Computed values

gaseous LaH(OiPr)2, name: hydridodiisopropoxolanthanum / ωB97X-D3(BJ) / Hirshfeld charge on the La atom 0.90 e / Hirshfeld charge on the lone H on the central La -0.30 e / Hirshfeld charge on each isopropoxo ligand -0.30 e
gaseous LaH(NEtMe)2⁻, doublet, anion of: bis(ethylmethylamido)hydridolanthanum / ωB97X-D3(BJ) / Hirshfeld charge on the La atom 0.10 e / Hirshfeld charge on the lone H on the central La -0.32 e / Hirshfeld charge on each ethylmethylamido ligand -0.39 e / Hirshfeld spin population on the La atom 0.92 / Hirshfeld spin population on the lone H on the central La 0.01 / Hirshfeld spin population on each ethylmethylamido ligand 0.03
gaseous LaEt3⁺, doublet, cation of: triethyllanthanum / ωB97X-D3(BJ) / Hirshfeld charge on the La atom 0.88 e / least positive Hirshfeld charge on one ethyl ligand -0.10 e / most positive Hirshfeld charge on one ethyl ligand 0.32 e / Hirshfeld spin population on the La atom 0.11 / lowest Hirshfeld spin population on one ethyl ligand 0.01 / highest Hirshfeld spin population on one ethyl ligand 0.88